## gas-phase dissociation BH2(OiPr) → BH2 + OiPr
ωB97M-V//ωB97X-D3(BJ) results
remark: not checked against measurements
BDE(0 K): 6.09 eV

## monoclinic HfO₂ (P2₁/c), substitutional carbon on the oxygen site next to substitutional silicon on the hafnium site (C_O–Si_Hf), charge +3, spin 1/2, on the O site with 3 Hf at a mean 2.08 Å, about C1 symmetry, nucleus: Hf with 6 O at 2.02 to 2.23 Å and 1 C at 2.71 Å, 2.71 Å from the atom with the most spin
HSE06 results
N↑ − N↓ in the atom's Voronoi cell: 0.064 electrons
PAW-sphere p spin population of the atom: 0.002 electrons
d-orbital spin population in the atom's PAW sphere: 0.044 electrons

## zincblende BN, substitutional carbon on the boron site next to the nitrogen vacancy (C_B–V_N), most favourable atomic arrangement for each defect charge
HSE06 results
remark: not checked against measurements
relaxation volume in charge state +1 with the Fermi level at the valence band maximum: -1.7 Å^3
relaxation volume for q = +1, EF at the CBM: -1.1 Å^3
dE_f/dε_∥ ((001) biaxial strain, tension positive, charge state +1, EF = E_VBM): 65 meV/%
lowest slope of formation energy vs. tensile strain among defect orientations, uniaxial stress along [110], charge +1, Fermi level at the valence band maximum: -27 meV/%
max. dE_f/dε over orientations (uniaxial stress ∥ [110], tensile ε > 0, q = +1, EF = E_VBM): 92 meV/%

## Si(100)-2×1 surface saturated with H–Si–Si–OH dimers, all oriented the same way within a row, Hf atom (bonded to 4 Br, and to O of the surface) of intact adsorbed HfBr4, at a coverage of 0.85/nm²
r2SCAN ΔSCF on r2SCAN+rVV10 geometries results
remark: its lab check passed, but had no case like this; its calibration, in a metal, may not carry over; less sure, as electrons probably drifted into a level that the hole pulls down; less sure for a transition metal in a compound
Hf 4f7/2 core-electron binding energy (CEBE) from the adsorbate-free substrate's vacuum level on a scale anchored to one measured line: 21.83 eV

## amorphous In-Zn oxide (In:Zn = 1:3), H atom (of a hydroxyl; nearest O at 0.988 and 2.70 Å; its O has Zn at 2.07 Å (which has 4 O), Zn at 2.13 Å (4 O), Zn at 2.24 Å (4 O)) at interstitial H (charge -1; as a hydroxyl; nearest metals Zn at 2.2 Å, Zn at 2.4 Å, Zn at 2.4 Å, Zn at 2.4 Å and Zn at 2.4 Å)
r²SCAN results
remark: such values missed their lab check, which had only other elements; a learned potential made the glass; it may ionize in a larger cell; metals trap two of the electrons, and in HSE06 such forms are almost never as stable as charge +1
C_Q (e²qQ/h) of ²H: 0.240 MHz
quadrupolar asymmetry: 0.02

## ZrO₂:Ga (12.5 cat%) in the monoclinic P21/c phase with compensating V_O on 3.12% of sites, εxx = εyy = +2% referred to the polar phase's (111) plane, this phase's own lowest-energy orientation, one SQS realization, Zr₂₈Ga₄O₆₂
r2SCAN+rVV10 results
ECN of Ga: 4.9
mean Ga bond length: 1.958 Å
ECN of Zr: 6.5
mean Zr bond length: 2.137 Å
ECN of O: 3.3
mean O bond length: 2.110 Å

## B₂CLaRh₂ (I4/mmm), after r2SCAN structural relaxation
PBEsol results
ballistic-limit conductance per cross-sectional area, current crossing the (001) plane: 0.473 ×10¹⁵ S/m²
ballistic-limit conductance per cross-sectional area, current crossing the (100) plane: 0.601 ×10¹⁵ S/m²
ballistic-limit conductance per cross-sectional area, current crossing the (110) plane: 0.577 ×10¹⁵ S/m²
ballistic-limit conductance per cross-sectional area, current crossing the (101) plane: 0.579 ×10¹⁵ S/m²
ballistic-limit conductance per cross-sectional area, current crossing the (111) plane: 0.571 ×10¹⁵ S/m²

## the CsCl-type NiAl(110) / C11b MoSi2(110) junction, listed from the bottom up, matched at 8:5 surface cells, strained by up to 1.7%, each crystal's close-packed rows turned from the last one's by 24°
LAK + Landauer transport results
remark: the same calculation in r2SCAN missed its lab check on sharp joins of pure metals; an idealized interface; sensitive to the cell, as the crystal has few channels
RA: 10.3 fΩ m²
average electron reflection probability R from the lower NiAl side: 93.9 %
mean electron reflection probability, upper MoSi₂ side: 39.0 %
conductance per area from the Landauer formula: 0.06421 ×10¹⁵ S/m²

## pair of neutral Cu and Rb atoms in vacuum, CM-frame energies, classical scattering off the repulsive wall of the lowest electronic state found
scalar-relativistic r2SCAN results
remark: not checked against measurements
momentum-transfer cross section at 100 eV: 3.82 Å²
momentum-transfer cross section at 300 eV: 2.39 Å²
momentum-transfer cross section at 1000 eV: 1.36 Å²
momentum-transfer cross section at 3000 eV: 0.705 Å²

## ferroelectric orthorhombic O₂Zr, substitutional nitrogen on the oxygen site (N_O), site 4a, local environment Zr: 3, O: 1, mean bond length at the site 2.23 Å
DD-RSH-CAM results
remark: an unsure finite-size correction; the carriers may be the host's own; a charge may not be stable; this method missed its lab check
ε(5+/4+) − Ev: 0.92 eV
Ec − ε(5+/4+): 5.55 eV

## OH-terminated α-cristobalite SiO₂(101) bearing 4.9 single Si–OH groups per square nanometer, N atom (in C10H26HfN3; bonded to H, C and Hf; accepting an H bond from O) of the adsorbed product of the step O-Hf(NEt2)3* → O-Hf(NHEt)(NEt2)2* + CH2=CH2 (earlier: Hf(NEt2)4 binds at O-H and loses NEt2 as HNEt2), at a coverage of 0.61/nm²
HSE06 ΔSCF on r2SCAN+rVV10 geometries results
remark: not checked against measurements; the product may have lower forms
core-level N 1s binding-energy shift (relative to N bonded to 2 C and Hf in gaseous Hf(NEt2)4): 0.60 eV

## gas-phase dissociative electron attachment e⁻ + AlMe2I → AlMeI + CH3⁻
B2GP-PLYP-D3(BJ)//ωB97X-D3(BJ) results
remark: not checked against measurements
thermodynamic energy threshold E_thr at 0 K: 3.44 eV

## acetic acid-induced Al–N scission in Al(OH)₂(H₂O)-NHAl(OH)₂(H₂O) (a cluster mimicking AlN) in aqueous medium, 1 M etchant, 3 more waters treated explicitly, bond from the metal to the incoming group forms first
PBE0-D3(BJ)/SMD//B3LYP-D4 results
remark: this method missed its lab check; includes the metal's uptake of water; the metal may hold too few waters; forms with a further bridge, which can be much lower, were left out
G_rel of the reactant complex (RC) at 25 °C, with the infinitely separated reactants set to zero: -12.2 kJ/mol
free energy of the Al–O bond-forming transition state TS1 relative to the isolated reactants at 25 °C: 9.3 kJ/mol
G_rel of the intermediate after coordination of a new non-water ligand to the metal and before bond cleavage (25 °C, reference: separated reactants): -19.6 kJ/mol
Gibbs free energy of TS2 (Al–N bond cleavage with H transfer) relative to the separated reactants at 25 °C: 28.5 kJ/mol
free energy of the product complex with respect to the isolated reactants at 25 °C: -48.9 kJ/mol

## amorphous phase of In-Ga-Zn-O with 1:3:6 cation stoichiometry, O atom (neighbours Ga at 1.76 Å (which has 3 O), In at 2.08 Å (5 O), Zn at 2.11 Å (4 O); 3.23 Å from the defect) at an O vacancy (charge +2; the missing O was bonded to 2 Ga and 2 Zn; nearest metals Zn at 2.4 Å, Ga at 2.4 Å, Zn at 2.5 Å, Ga at 3.0 Å and Zn at 3.1 Å)
LAK on r2SCAN geometries results
remark: such values missed their lab check; a learned potential made the glass
C_Q (e²qQ/h) of ¹⁷O: 4.10 MHz
quadrupolar asymmetry: 0.72

## post-reaction complex for the gas-phase ligand metathesis TaI₅ + AlH₃ → TaHI₄ + AlH₂I, total electron spin 0
r2SCAN-D4//ωB97X-D3(BJ) results
remark: not checked against measurements
enthalpy minus the summed enthalpies of the isolated reactants, all at 298 K: -172.0 kJ/mol

## gas-phase reaction TaH5 + NH3 → TaH4(NH2) + H2
transition-state theory on ωB97M(2)//ωB97M-V results
remark: not checked against measurements; the reactants first form a complex; the barrier from the reactants' complex may be much higher; at the collision or kT/h limit
lg(k′/s⁻¹) at 200 °C and 100 Pa coreactant partial pressure, pseudo-first-order: 7.0

## gaseous WCl3(NH2)⁺, doublet, cation of: amidotrichlorotungsten
ωB97X-D3(BJ) results
W Hirshfeld charge: 0.71 e
min. signed Hirshfeld charge on one Cl atom: 0.04 e
most positive Hirshfeld charge on a single Cl atom: 0.05 e
Hirshfeld partial charge on the amido ligand: 0.15 e
unpaired spin population on tungsten from Hirshfeld analysis: 0.76
lowest integrated spin density on a single Cl atom (Hirshfeld partitioning): 0.05

## amorphous Al₂O₃ with 7.2 OH/nm², reaction MoCl5 → MoCl4* + Cl* at a full inhibitor layer of benzotriazole (bound by benzotriazole + OH* → C6H4N3* + H2O; 3.6 per nm²), less one molecule per cell,, 1.11 nm² surface unit cell
r2SCAN+rVV10 results
remark: an unconfirmed saddle; one patch of a glass that a learned potential made; the slab has a lower form
transition-state Bader charge of the reacting Al atom: 2.58 e
transition-state Bader charge of the reacting O atom: -1.22 e
transition-state Bader charge of the reacting Mo atom: 2.19 e
transition-state Bader charge of the reacting Cl atom: -0.67 e

## the gas-phase dissociation TaF2(NH2)⁺ → TaF2 + NH2⁺
ωB97M-V//ωB97X-D3(BJ) results
remark: not checked against measurements; a ground state's spin is unsure
D(0 K): 8.55 eV

## charge-compensated Al-doped tetragonal ZrO₂ (P42/nmc) with Al on 6.25% of cation sites and vacancies on 1.56% of O sites, εxx = εyy = -3% referred to the polar phase's (111) plane, this phase's own lowest-energy orientation, one SQS realization, Zr₃₀Al₂O₆₃
LDA results
remark: the same calculation in r2SCAN+rVV10 missed its lab check; linear only in small fields
average low-frequency dielectric constant at constant strain: 37.9
static εzz at fixed strain, z along the film normal and the fourfold axis at about 55° to z: 50.5
minimum principal value of the static relative permittivity tensor at fixed strain: 20.5
middle principal static relative permittivity at fixed strain: 33.8
maximum principal value of the clamped static dielectric tensor (constant strain): 59.3

## phosphosilicate glass (PSG) with P:Si = 1:8 (Si₃₂P₄O₇₄ model), one H2O molecule, at rest in the lowest-energy site of one cell, centered 2.53 Å from the nearest atom of the pristine glass, shortest contact H–O 1.72 Å
r2SCAN+rVV10 results
remark: the glass is a bond-switching model
7th largest harmonic wavenumber of the guest species with the host immobilized: 260 cm^-1
8th largest harmonic wavenumber of the guest species with the host immobilized: 150 cm^-1
9th largest harmonic wavenumber of the guest species with the host immobilized: 80 cm^-1

## non-crystalline In-Ga oxide of metal composition In:Ga = 1:1, In atom (neighbours O at 2.14, 2.17, 2.18, 2.24, 2.27 and 2.37 Å; nearest metal Ga at 2.99 Å; 3.95 Å from the defect) at an O vacancy (charge +1; the missing O was bonded to 2 In and 1 Ga; nearest metals In at 2.1 Å, In at 2.3 Å, Ga at 3.3 Å, In at 3.4 Å and In at 3.6 Å)
HSE06 on r2SCAN geometries results
remark: a learned potential made the glass; it may ionize in a larger cell; this form is never the stable one in HSE06
l = 0 component of the spin population in the atom's PAW augmentation sphere: 0.004 electrons
atomic p spin population (PAW sphere): 0.000 electrons
d-projected spin population within the atomic PAW sphere: 0.000 electrons

## surface reaction CH₃CH₂CH₂_ads → CH₃CHCH₂_ads + H_ads on NiSi(010) terminated by both Ni and Si atoms (axis convention b < a < c)
optB88-vdW//rev-vdW-DF2 results
remark: the same calculation in rev-vdW-DF2 missed its lab check
forward barrier Ea,fwd, referenced to the adsorbed reactant: 1.21 eV

## bcc W(100) roughened by 0.75 monolayer of its own atoms on random lattice sites, mean of 2 samples, 161 Å² surface cell
r2SCAN + Boltzmann transport results
remark: this method missed its lab check; the bare face reconstructs in this cell
1 - p (0 for a specular surface): 0.752
resistivity size-effect coefficient per surface, Δρ × t, thick-film limit: 14.63 μΩ cm nm